- TiVZn4 (space group P4/mmm), (110) surface, 3.8 Å film: PET-OMat-S (machine-learned potential) surface energy per unit area 1.33 J m-2
- Zr5Te4 (zirconium telluride) (space group I4/m, no. 87), (0 0 1) face, thickness t = 7.6 Å: DFT-PBEsol surface energy per unit area 1.34 J m-2
- La2Y4Sn3O2 (lanthanum yttrium tin oxide) (space group I4/mmm, no. 139), (1 0 1) face, thickness t = 4.6 Å: MACE-MPA-0 (machine-learned potential) surface energy per unit area 0.79 J m-2
- CsTlF2 (space group C2/m), (001) surface, 5.4 Å film: MACE-MPA-0 (machine-learned potential) surface energy per unit area 0.16 J m-2
- intermetallic Ti2Bi(1 0 0) slab (space group I4/mmm, no. 139), thickness t = 4.1 Å: DFT (r2SCAN) (remark: doubtful: the cells may differ in a second way, such as a distortion that only some of them made, so their differences needn't come from the stated change) surface energy per unit area 1.32 J m-2
- RuNi2Cu (space group P4/mmm), (110) surface, 3.6 Å film: DFT (r2SCAN) surface energy per unit area 2.42 J m-2
- Ag3SiTe4(1 0 0) slab (space group I-42m, no. 121), thickness t = 15.4 Å: DFT (r2SCAN) surface energy per unit area 0.37 J m-2
- PBr5 (space group Pbcm), (001) surface, 8.4 Å film: DFT-PBEsol surface energy per unit area 0.07 J m-2
- CsZnInCl6 (cesium zinc indium chloride) (space group P312, no. 149), (11-20) face, thickness t = 12.9 Å: hybrid DFT (HSE06) surface energy per unit area 0.06 J m-2
- V3W3N4 (vanadium tungsten nitride) (space group P4mm, no. 99), (1 1 0) face, thickness t = 8.2 Å: MS-B86bl (remark: doubtful: it includes the strain energy of another functional's geometry) surface energy per unit area 1.72 J m-2
- intermetallic Mg2Y(0 0 1) slab (space group I4_1/amd, no. 141), thickness t = 20.6 Å: DFT (r2SCAN) surface energy per unit area 0.91 J m-2
- intermetallic Ta5Co(0 1 0) slab (space group Cmmm, no. 65), thickness t = 19.9 Å: DFT (r2SCAN) surface energy per unit area 2.68 J m-2